formula; space group; system; theory; remark; result; expt.
monoclinic TaW2Mo8; C2/m; -; HSE06; -; density of states within about 0.4 eV of the Fermi energy 0.395 states/eV per atom; -
tetragonal PbTiO3; P4mm; phosphorus incorporated on the titanium sublattice, 1 in 8; PET-OMat-S (machine-learned potential); -; energy of substitution 4.57 eV; -
tetragonal Y4BiTe3; I4/mmm; (100) surface plane, 15.3 Å film; HSE06; -; calculated bandgap energy 0.00 eV; -
tetragonal CaRh2GeP; I4mm; neutral phosphorus antisite on the germanium site, 25-atom cell; LAK; -; density of states within about 0.4 eV of the Fermi energy 0.484 states/eV per atom; -
ilmenite-type CdSnO3; -; -; optB88-vdW+U; -; "calculated largest gap near EF 1.190 eV; calculated HOMO-LUMO energy gap ΔEHL 1.190 eV"; band gap = 3.07 eV (ilmenite)
monoclinic Sr6SeTe5; C2/m; neutral tellurium vacancy (site 1 of 3), 36-atom cell; r²SCAN; -; "calculated largest gap near EF 1.728 eV; calculated HOMO-LUMO energy gap ΔEHL 0.305 eV"; -
orthorhombic LuScInF7; Immm; -; vdW-DF-C09; doubtful: it includes the strain energy of another functional's geometry; ΔEf -3.84 eV atom⁻¹; -
Hf2VCN2; P3m1; -; PBEsol; -; cell volume per atom 10.7 Å^3/atom; -
trirutile Ta2VO6; -; bismuth incorporated on the tantalum sublattice, 1 in 8; r²SCAN; not the ground state; "total magnetization of the cell 10 Bohr magnetons; highest spin moment of any atom 1.977 Bohr magnetons"; -
Ca2PtAl3; R-3m; neutral Ca-on-Al antisite, 24-atom cell; HSE06; -; density of states within about 0.4 eV of the Fermi energy 0.365 states/eV per atom; -
Sc4SiTe3; P2/c; Se substituting for Te (site 1 of 3), 1 in 12; MACE-MPA-0 (machine-learned potential); -; energy of substitution -0.90 eV; -
Mg3Au2Ag2; R-3m; (0001) surface, 20.1 Å film; r²SCAN; doubtful; density of states within about 0.2 eV of the Fermi energy 0.252 states/eV per atom; -
WSe2; -; scandium incorporated on the tungsten sublattice in a sheet, 25% Sc; PBEsol; -; vacuum work function 5.31 eV; -
MgLa2GeO6; R-3; W substituting for La, 1 in 6; WC; -; "total magnetization of the cell 3 Bohr magnetons; highest spin moment of any atom 2.234 Bohr magnetons"; -
tetragonal CuCo2Te4; I41/amd; phosphorus incorporated on the tellurium sublattice, 1 in 16; PBEsol; -; energy of substitution 0.25 eV; -
triclinic Pb8Sn2Se5Te5; P1; antimony incorporated on the tellurium sublattice (site 2 of 5), 1 in 10; PBEsol; -; "unit cell dimension a 4.383 Å; lattice parameter b 7.667 Å; length of lattice vector c 18.15 Å; average distance from the dopant site to its 6 nearest neighbors 3.115 Å; change in average atomic volume -0.724 %"; -
Sr2Sc2Bi2S; I4/mmm; (100) surface, 7.3 Å film; LDA; -; density of states within about 0.2 eV of the Fermi energy 0.839 states/eV per atom; -
tetragonal AgZnCdAlS4; I-4; -; PBEsol; -; "theoretical density 4.307 g/cm³; average nearest-neighbor distance ⟨dNN⟩ 2.334 Å; unit cell dimension a 5.626 Å; length of lattice vector c 10.74 Å; average bond length from Zn to its 4 closest atoms 2.325 Å; average bond length from Cd to its 4 closest atoms 2.524 Å"; -
Fe2Co3Pt5; P4/mmm; (110) surface, 3.8 Å film; PBEsol; -; calculated bandgap energy 0.00 eV; -
orthorhombic VSnS4; Imma; (110) surface plane, 4.9 Å film; r²SCAN; -; specific surface energy 0.26 J/m²; -
orthorhombic Cu2Te; Cmcm; -; r²SCAN; -; density of states within about 0.4 eV of the Fermi energy 0.392 states/eV per atom; -
TiMoAuAl; Pmmm; neutral He interstitial, 32-atom cell; BEEF-vdW; -; density of states within about 0.4 eV of the Fermi energy 0.574 states/eV per atom; -
orthorhombic Ta2MoPt5; Cmmm; -; r²SCAN; -; cell volume per atom 15.6 Å^3/atom; -
chalcopyrite CdSiAs2; -; -; PBEsol; -; "calculated largest gap near EF 0.592 eV; calculated HOMO-LUMO energy gap ΔEHL 0.592 eV"; band gap = 1.52 eV
2H-ScCuO2; P63/mmc; Ce substituting for Sc, 1 in 8; PBEsol; -; energy of substitution 1.76 eV; -
zincblende BeO; -; (110) surface plane, 13.4 Å film; PBEsol; -; EA 1.41 eV; BeO (P63mc): electron affinity = 1.5 eV
tetragonal ordered Cd0.8Zn0.2Te; I-4m2; -; SOGGA11; -; "calculated largest gap near EF 1.869 eV; calculated HOMO-LUMO energy gap ΔEHL 1.869 eV"; Cd0.8Zn0.2Te (alloy, F-43m): optical gap = 1.57 eV (300 K, transmission cut-on energy, optical transmission)
tetragonal Y2Pt2In; P4/mbm; (100) surface plane, 11.5 Å film; PBEsol; -; specific surface energy 1.51 J/m²; -
monoclinic InAlS3; C2/m; neutral aluminum antisite on the indium site, 30-atom cell, from the pure elements; r2SCAN+D3(BJ); -; ΔEf -0.97 eV; -
tetragonal PbO; -; nickel incorporated on the lead sublattice, 1 in 16; HSE06; doubtful: it includes the strain energy of another functional's geometry; energy of substitution -0.04 eV; -
Sn3AsTe2; I4/mmm; -; PBEsol; doubtful; density of states within about 0.2 eV of the Fermi energy 0.433 states/eV per atom; -
tetragonal LaPtInGa2; P4/nmm; (100) surface plane, 6.6 Å film; HSE06; -; vacuum work function 4.00 eV; -